Simulation summary

## Nb<sub>3</sub>ZrSi<sub>4</sub> (Pmm2, #25)
MS2 results
density of states within about 0.2 eV of the Fermi level: 0.492 states/eV per atom

## Pb<sub>9</sub>Sn<sub>4</sub>Si<sub>3</sub> (P3m1, #156)
PET-MAD-S 1.6 (machine-learned potential) results
elastic constant C44: 13.68 GPa

## Pd<sub>5</sub>Ca (P6/mmm, #191), biaxially strained by -0.8% in the (0001) plane
SevenNet-0 (machine-learned potential) results
energy relative to the unstrained cell: 1.245 meV/atom
mean in-plane stress, positive in tension: -1.372 GPa

## Zn<sub>3</sub>MgS<sub>3</sub>Se (Pm, #6)
DFT-PBE results
lattice constant a: 6.425 Å
lattice constant b: 3.946 Å
lattice constant c: 6.866 Å
density: 3.773 g/cm³
mean distance to the nearest neighbour: 2.383 Å
β of the conventional cell: 90.02 °

## InBAsSb (R3m, #160), fixed GaBAsSb cell
DFT (LDA) results
mean distance to the nearest neighbour: 2.235 Å
mean distance from the In site to its first shell of neighbours: 2.683 Å

## As<sub>4</sub>P<sub>3</sub>I<sub>3</sub>, 2D sheet, ε<sub>biax</sub> = +4% in plane
DFT-PBE results
energy relative to the unstrained cell: 11.44 meV/atom
mean in-plane stress, positive in tension: 1.230 N/m

## W<sub>4</sub>Ti<sub>3</sub> (Fmmm, #69)
EAM (force field) results
remark: without LO-TO splitting
highest zone-center phonon: 279 cm⁻¹

## Mn<sub>12</sub>Nd<sub>2</sub>P<sub>7</sub> (P-3, #147)
DFT-PBE results
formation energy: -0.61 eV per atom

## InAlSc<sub>4</sub>N<sub>6</sub> (C2/m, #12)
DFT-PBE results
calculated band gap: 0.95 eV

## GeSi<sub>3</sub>O<sub>8</sub> (C2/m, #12), +2% biaxial strain parallel to (010), zero out-of-plane strain
HSE06@PBE results
calculated smallest direct gap: 5.609 eV

## Rh2O3 (R-3c), +1.6% biaxial strain in the (0001) plane, other dimensions held
DFT-PBE results
hole mass (harmonic mean over directions): 2.084 m_e
energy relative to the unstrained cell: 8.635 meV/atom
mean in-plane stress, positive in tension: 7.689 GPa

## Ge<sub>3</sub>SSe<sub>2</sub> (P-3m1, #164)
DFT-PBE results
remark: without LO-TO splitting
highest zone-center phonon: 218 cm⁻¹

## baddeleyite-type TiO<sub>2</sub> (P2<sub>1</sub>/c, #14), biaxially strained by -1.5% in the (010) plane
DFT-PBEsol results
energy relative to the unstrained cell: 4.643 meV/atom
mean in-plane stress, positive in tension: -4.569 GPa

## trigonal Te (P3<sub>1</sub>21, #152)
SevenNet-l3i5 (machine-learned potential) results
bulk modulus: 25 GPa
experiment: bulk modulus 23 GPa (298 K, isothermal)

## RuIrGa2 (P4/mmm)
PET-OMat-S (machine-learned potential) results
elastic constant C44: 79.88 GPa
Poisson's ratio (Hill average): 0.315
longitudinal speed of sound in a polycrystal: 5.015 km/s
transverse speed of sound in a polycrystal: 2.607 km/s
elastic Debye temperature: 360.1 K

## VZrC<sub>2</sub> (C2/m, #12), uniaxial strain ε = +0.8% along [100]
DFT-PBE results
volume: 11.1 Å³ per atom